DFT results

formula & space group & method & remark & result \\
\hline
TiWO$_{2}$(PO$_{4}$)$_{2}$ & P4/n & r²SCAN+U+rVV10 & - & net magnetic moment μ 0.0 μB per atom \\
BaAl$_{2}$Te$_{4}$ (1 1 0) & Fddd & r²SCAN+rVV10 & may be polar & surface energy 0.5 J m⁻² \\
Mg$_{13}$Sb$_{9}$ & R-3m & r²SCAN+rVV10 & - & K$_{0}$ 27 GPa \\
YCu2Al3 & P6/mmm & DFT (r2SCAN) & - & K$_{0}$ 108 GPa \\